| Compound | Space group | Method | Result |
|---|---|---|---|
| monoclinic Rb2Tl2S3 | C2/m, No. 12 | r2SCAN+rVV10 shifted to the HSE06 gap | 589 nm refractive index along an indicatrix axis inclined at 53° to a 1.52; refractive index at 589 nm at 29° to the c axis 2.36; refractive index nb at 589 nm 2.49 |
| trigonal Ca2MgI6 | P-31m, No. 162 | r2SCAN shifted to the HSE06 gap + spin-orbit coupling | index of refraction at 589 nm for light polarized perpendicular to the c-axis 2.05; c-axis refractive index at 589 nm 2.01 |
| triclinic PbRuF7 | P-1, No. 2 | r2SCAN+rVV10 shifted to the HSE06 gap | 589 nm refractive index along an indicatrix axis inclined at 37° to a 1.94; refractive index at 589 nm in a direction 33° from the b axis 1.97; refractive index at 589 nm at 29° to the c axis 1.97 |
| trigonal NaCaScBr6 | P-31c, No. 163 | r2SCAN+rVV10 shifted to the HSE06 gap | index of refraction at 589 nm for light polarized perpendicular to the c-axis 1.88; c-axis refractive index at 589 nm 1.87 |
| orthorhombic Rb2ZrF6 | Cmcm, No. 63 | r2SCAN shifted to the HSE06 gap | index of refraction for a-polarized light (589 nm) 1.53; refractive index nb at 589 nm 1.52; c-axis refractive index at 589 nm 1.51 |
| rhombohedral ordered Ga0.5Al0.5As0.5P0.5 | R3m, No. 160 | r2SCAN shifted to the HSE06 gap | index of refraction at 589 nm for light polarized perpendicular to the c-axis 3.22; c-axis refractive index at 589 nm 3.24 |
| orthorhombic Sm3NS3 | Pnma, No. 62 | r2SCAN shifted to the HSE06 gap | index of refraction for a-polarized light (589 nm) 2.72; refractive index nb at 589 nm 2.72; c-axis refractive index at 589 nm 2.71 |
| orthorhombic MnInBr3 | Pnma, No. 62 | r2SCAN+U+rVV10 shifted to the HSE06 gap | index of refraction for a-polarized light (589 nm) 2.36; refractive index nb at 589 nm 2.38; c-axis refractive index at 589 nm 2.31 |